Simulation summary

[DFT-PBEsol] tetragonal (P42/nmc) HfO2:Mg with Mg at a cation-site fraction of 3.12% and compensating V_O at an O-site fraction of 1.56%, film constrained in plane to the (001) net of the polar phase, biaxially strained by -1%, own lowest-energy orientation, alloy modeled by one Hf31MgO63 SQS (remark: the same calculation in r2SCAN+rVV10 missed its lab check; the tetragonal cell is distorted, and is tetragonal only on average): orientationally averaged static dielectric constant, clamped cell = 27.9, zero-frequency out-of-plane permittivity, strain-clamped, with in-plane fourfold axis = 32.4, lowest eigenvalue of the clamped static dielectric tensor = 21.7, middle principal static relative permittivity at fixed strain = 26.7, maximum principal static dielectric constant, strain-clamped = 35.2
[transition-state theory on optB88-vdW//r²SCAN+rVV10] bare Cu(111) surface, reaction [C4H9S]* + SiH2I2 → I* + [C4H9S]SiH2I* at a full inhibitor layer of butanethiol (bound by BuSH → C4H9S* + ½ H2; 6.1 per nm²), surface cell area 1.48 nm², p = 10 Pa (remark: not checked against measurements; a higher saddle may lie on the way; a product has no bond to the surface, and might desorb; an inhibitor lifts off the surface, over an unknown barrier; from a constrained structure, not a true saddle; includes a rearrangement of the surface; the product can fall back, so it assumes a further step that takes 1 s; the top may be a constrained point on the way into the layer; with estimated vibrations): log10 of the net turnover frequency in s⁻¹ at 250 °C, neglecting competing reactions = -18.7, log10 of the net turnover frequency in s⁻¹ at 400 °C, neglecting competing reactions = -14.8, log10 of the net turnover frequency in s⁻¹ at 550 °C, neglecting competing reactions = -14.2
[DFT-HSE06] monoclinic indium gallium zinc oxide InGaZnO4 (P2/m), N-Sn pair (NO–SnIn), cation-ordered structure, lowest-energy configuration for each charge state (remark: the pair may not be bound; not checked against measurements): relaxation volume (charge state +1, electron reservoir at the VBM) = 3.1 Å^3, relaxation volume for q = +1, EF at the CBM = 6.8 Å^3
[CCSD(T) with measured sublimation enthalpies and rev-vdW-DF2's formation energy of the solid] the reaction Nb(CH3)3Cl2(g) + 3 SiH4(g) → NbSi2(s) + SiCl2(g) + 9/2 H2(g) + 3 CH4(g): heat of reaction at 298 K (ΔH) = -3.94 eV
[r²SCAN + harmonic transition-state theory] RhSi (Pnma), N migration by the interstitial mechanism, in the fastest direction, along [010], under 1 bar of N2, as if the solution stayed dilute and no compound formed (remark: not checked against measurements): log10 permeability in atoms/(m·s) at 100 °C = -22.3, log10 permeability in atoms/(m·s) at 400 °C = -4.6, log10 permeability in atoms/(m·s) at 800 °C = 3.7
[r²SCAN+rVV10] tetragonal P4mm PbTiO3(001) slab between two Co-terminated CoAl(001) contacts held at the same potential, 17-cation-layer film, TiO2 termination, CsCl-structured CoAl strained to the film lattice, abrupt monodomain model (remark: not checked against measurements; carriers spilled into the film in r2SCAN+rVV10, so barriers and fields reflect a pinned band edge, not the interface): bulk-normalized out-of-plane polarization at the film's midplane = 81 %
[ωB97M-V//r²SCAN+rVV10 with a CCSD(T) cluster correction] NH2/NH-terminated amorphous Si3N4 (4.3 NH2/nm², 4.3 NH/nm²), reaction N-H* + EtI → N-C2H5* + HI (EtI = iodoethane), 1.16 nm² supercell (remark: r2SCAN+rVV10 missed its lab check on barriers; its edge-sharing tetrahedra may be unusually reactive; one patch of a glass that a learned potential made; the slab has a lower form): apparent activation energy relative to the separated reactants = 0.87 eV
[DFT-r2SCAN] amorphous phase of In-Ga-Zn-O with 2:1:1 cation stoichiometry, O atom (bonded to 2 In and 2 Zn at 2.00 to 2.44 Å), quenched structure 6, no defects (remark: such values missed their lab check; a learned potential made the glass): C_Q(¹⁷O) = 3.34 MHz, ηQ = 0.77
[ωB97M-V//ωB97X-D3(BJ)] the gas-phase dissociative ionization e⁻ + ReOF5 → ReOF4⁺ + F + 2 e⁻ (remark: not checked against measurements): thermochemical onset at 0 K = 13.23 eV
[DFT-r2SCAN] fcc Ir(111) / 4 atomic planes of fcc Rh(111) / fcc Ir(111) junction, stacked bottom to top, max. strain 0.8%, parallel close-packed directions, aligned electrodes (remark: this method missed its lab check; an idealized interface; it has moments that may be an artifact): Wad (Rh/upper Ir) = 4.86 J/m2
[scalar-relativistic r²SCAN] F–S pair (neutral atoms, isolated), lowest-energy electronic solution found, head-on encounter, energy as ECM (remark: not checked against measurements): distance of closest approach at 1 eV = 1.226 Å, distance of closest approach at 3 eV = 1.179 Å, distance of closest approach at 10 eV = 1.076 Å, distance of closest approach at 30 eV = 0.933 Å, distance of closest approach at 100 eV = 0.746 Å, distance of closest approach at 300 eV = 0.554 Å
[transition-state theory on HSE06-D3(BJ)//r²SCAN+rVV10] OH-terminated α-cristobalite SiO2(101), 4.9 single SiOH/nm², reaction O-GaEt2* + NH3 → O-GaEt(NH2)* + C2H6 (co-reactant's ligand exchange; following O-H* + GaEt3 → O-GaEt2* + C2H6; the grafted Ga is bonded to one O and one OH of the surface), 1.63 nm² surface cell (remark: r2SCAN+rVV10 missed its lab check on barriers): log10(k/s⁻¹) from the adsorbed state at 400 °C = 3.2
[r²SCAN-D4//ωB97X-D3(BJ)] gas-phase dissociative ionization e⁻ + Ir(hfac)(cod) → Ir(hfac) + cod⁺ + 2 e⁻, cod: 1,5-cyclooctadiene, hfac: hexafluoroacetylacetonato (remark: not checked against measurements): thermochemical onset at 0 K = 13.53 eV
[DFT-r2SCAN] Si, vanadium hopping between interstitial positions, path: the lowest for long-range travel, charge +2 (remark: this method missed its lab check): migration barrier at a hydrostatic volumetric strain of -1.5% = 1.660 eV, migration barrier at a hydrostatic volumetric strain of +1.5% = 1.515 eV, activation energy for migration in the most favorable orientation, (001) biaxial strain of -2% = 1.664 eV, activation energy for migration in the most favorable orientation, (001) biaxial strain of +2% = 1.434 eV, migration energy at -1% strain under uniaxial stress along [110], most favorable orientation = 1.587 eV, migration energy at +1% strain under uniaxial stress along [110], most favorable orientation = 1.540 eV
[PBE0-D3(BJ)//ωB97X-D3(BJ)] homogeneous gas reaction in which Sn(CH3)4 and AlH3 swap ligands to yield SnH(CH3)3 and AlH2(CH3) (remark: not checked against measurements): molar reaction enthalpy ΔrH at T = 298 K = -20.8 kJ mol⁻¹
[r²SCAN+rVV10] ZrCp2Me2 adsorbed on hydroxylated α-Al2O3(0001), with 15.3 bridging OH per nm², molecular adsorbate, areal density 0.73 nm⁻²: q_ads (Bader, net) = 0.00 e, shift in the local vacuum level above the surface upon adsorption = 0.64 eV
[DFT-r2SCAN] O at the Ir(111)/α-Al2O3(0001) coincidence interface with Al-terminated α-Al2O3, lowest-energy site, one solute atom per 0.77 nm², 3:1 surface unit cell match, twist angle 30°, Al2O3 strain -1.1% and -1.1% (remark: an idealized interface, with no sites tried inside the Al2O3): r_min(O–Al) measured from the solute = 1.94 Å, r_min(O–Ir) measured from the solute = 1.98 Å, shortest O–O interatomic distance involving the solute = 2.47 Å, Bader charge of the O solute = -1.06 e, Voronoi volume VV of solute O = 10.2 Å^3
[r²SCAN+rVV10] a free-standing (-101) film of 8 cation layers cut from monoclinic (P21/c) Hf0.5Zr0.5O2, Hf and Zr in alternate planes, with 3 H2O taken up on each face per 35 Å² cell (remark: not checked against measurements): mean cation q_Bader (cation layer 1 from the surface, two-face average) = 2.68 e, mean cation q_Bader (cation layer 2 from the surface, two-face average) = 2.66 e, mean cation q_Bader (cation layer 3 from the surface, two-face average) = 2.66 e, mean cation q_Bader (cation layer 4 from the surface, two-face average) = 2.66 e
[DFT-r2SCAN] polar Pca2₁ phase of HfO2 with 12.5 cat.% La and compensating vacancies on 3.12% of O sites, (001) film, -2% epitaxial strain, one Hf28La4O62 SQS supercell (remark: not checked against measurements; the polar phase is strongly distorted): orientationally averaged static dielectric constant, clamped cell = 23.7, static dielectric constant perpendicular to the film plane at constant strain = 25.7, ⟨ε∞⟩ = 4.67, κ along the long axis a (static, fixed strain) = 22.0, κ along b (static, fixed strain) = 23.4, static dielectric tensor component ε33 at fixed strain, with 3 along the polar axis c = 25.7
[RPBE ΔSCF on r²SCAN+rVV10 geometries] Ir(111)-(2×2)-O (θ = 1/4, fcc sites), C atom (in C3H5O; bonded to O and C, and to O of the surface) of reacted EtCOOH (split into C3H5O (on Ir and O) and OH (on Ir)), adsorbate coverage of 0.98 per nm² (remark: not checked against measurements; other products may be lower): C 1s XPS chemical shift from C bound to 2 O and one C in gas-phase CH3CH2COOH, with the work function of the surface before adsorption added = -2.42 eV
[PBEsol ΔSCF on r²SCAN+rVV10 geometries] bare GaN(10-10), surface Ga atom (bonded to 3 N, and to N of the adsorbate; 0.1 Å above the adsorbate-free surface's top heavy atom) beside the adsorbed product of the step SiMe3(NMe2) → SiMe3* + NMe2*, coverage 1.01 per nm² (remark: its lab check passed, but had no case like this; the product may have lower forms): Ga 2p3/2 relative binding energy (substrate line set to zero) = 0.14 eV
[HSE06-D3(BJ)//r²SCAN+rVV10] hydroxylated monoclinic ZrO2(-111) with 4.5 bridging OH nm⁻², reaction O-H* + Hf(NMe2)4 → O-Hf(NMe2)3* + HNMe2 (Hf(NMe2)4 = tetrakis(dimethylamido)hafnium) at a full inhibitor layer of butanethiol (bound by BuSH + OH* → C4H9S* + H2O; 3.0 per nm²), less one molecule per cell,, 1.33 nm² supercell (remark: not checked against measurements; the separated products may be too high): energy of the separated products relative to the separated reactants = -1.02 eV
[LAK on r²SCAN geometries] amorphous phase of In-Ga-Zn-O with 5:1:3 cation stoichiometry, O atom (bonded to 4 In; 3.23 Å from the defect) at interstitial H (charge +1; as a hydroxyl; nearest metals In at 2.5 Å, In at 2.7 Å, Zn at 2.8 Å, In at 2.9 Å and In at 3.0 Å) (remark: such values missed their lab check; a learned potential made the glass): C_Q(¹⁷O) = -1.01 MHz
[HISS] an O vacancy near the interface of amorphous HfO2 on amorphous Al2O3, 1.9 Å into the amorphous Al2O3 from interface 1, total charge +2, reaction: H in the O vacancy + H on a nearby anion → the vacancy + H2 (remark: one path at one site in one model; not checked against measurements): forward activation energy = 0.59 eV, backward barrier = 0.18 eV, ΔE_rxn = 0.42 eV
[RPBE ΔSCF on r²SCAN+rVV10 geometries] pristine Ru(0001), Cl atom (in Cl2Ti; bonded to Ti, and to Ru of the surface; one of 2 alike) of the adsorbed product of the step TiCl3* → TiCl2* + Cl* (earlier: TiCl4 dissociates at its bond to Cl), adsorbate coverage of 0.99 per nm² (remark: not checked against measurements; the product may have lower forms): Cl 2p3/2 core-electron binding energy shift (ΔCEBE) relative to Cl bound to Ti in an isolated TiCl4 molecule once the adsorbate-free substrate's work function is added = -2.36 eV
[ωB97M-V//ωB97X-D3(BJ)] gas-phase dissociative electron attachment e⁻ + Hdmae → (CH3)2NCH2CH2 + OH⁻, parent molecule: 2-dimethylaminoethanol (remark: not checked against measurements): thermochemical onset at 0 K = 2.36 eV
[scalar-relativistic r²SCAN] B–I pair (neutral atoms, isolated), lowest-lying electronic state obtained: energy of the highest occupied orbital at an internuclear distance of 0.2 Å = -2.20 eV, energy of the highest occupied orbital at an internuclear distance of 0.25 Å = -3.07 eV, energy of the highest occupied orbital at an internuclear distance of 0.3 Å = -2.80 eV, energy of the highest occupied orbital at an internuclear distance of 0.35 Å = -1.74 eV, energy of the highest occupied orbital at an internuclear distance of 0.4 Å = -2.76 eV, energy of the highest occupied orbital at an internuclear distance of 0.45 Å = -2.11 eV
[HSE06 on r²SCAN geometries] amorphous phase of In-Ga-Zn-O with 1:3:6 cation stoichiometry, O atom (neighbours Zn at 1.93 Å (which has 3 O), Zn at 1.95 Å (4 O), Zn at 2.00 Å (4 O), Zn at 2.00 Å (5 O); 2.51 Å from the defect) at interstitial H (charge 0; as H on metal; nearest metals Zn at 1.7 Å, Zn at 1.7 Å, Ga at 2.8 Å, Zn at 2.8 Å and Zn at 3.1 Å) (remark: a learned potential made the glass; the structure isn't a minimum in HSE06; this form is never the stable one in HSE06): Fermi contact coupling A_iso of ¹⁷O = -23.7 MHz, smallest-magnitude principal component of the oxygen-17 hyperfine interaction = -5.3 MHz, principal value of A(¹⁷O) with the second-largest magnitude = -5.5 MHz, principal ¹⁷O HFCC (largest in magnitude) = -60.2 MHz
[RPBE on rescaled rev-vdW-DF2 geometries] Al in place of one Si atom 0.5 Å below the Si/Ti-terminated C54-TiSi2(131) surface, axes a < b < c (remark: the same calculation in rev-vdW-DF2 missed its lab check on pure metals): substitutional energy of Al at the Si site (μ_Al and μ_Si from the pure solids) = 0.08 eV, energy of segregation from the corresponding site 4.6 Å deep to this site (negative if favorable) = -0.31 eV
[PBE0-D3(BJ)] gaseous AlMe2(NH2): Al-C bond length (central atom to ligand) = 1.953 Å, Al-N bond length (central atom to ligand) = 1.774 Å, intrinsic atomic orbital charge on the central Al = 1.19 e, central-atom Al charge from Bader charge analysis = 2.34 e
[DFT-r2SCAN] MgO (Fm-3m), Ge on Mg's site, charge 0: q_Bader(O) averaged over 6 atoms 2.2 Å from the defect center = -1.60 e, q_Bader(Mg) averaged over 9 atoms 3.0 Å from the defect center = 1.68 e, q_Bader(Mg) averaged over 3 atoms 4.2 Å from the defect center = 1.67 e, q_Bader(Mg) averaged over 3 atoms 4.3 Å from the defect center = 1.67 e
[r²SCAN-D4/SMD//B3LYP-D4] oxidative reaction of H2O2 with the Ge–H bond of Ge(SiH3)2F–H (a molecular model of SiGe) in aqueous medium, 3 further explicit waters, etchant at 1 mol/L, a second alternative to the lowest path found, multistep oxidation (remark: this method missed its lab check; rough, as a constrained structure stands in for a saddle; a closed shell was kept, though an open one is lower; ωB97M-V's barriers for Ge and SiGe are far above those from measured etch rates): free energy of activation ΔG_act (25 °C, max. rise from reactants or any prior minimum) = 86.3 kJ mol⁻¹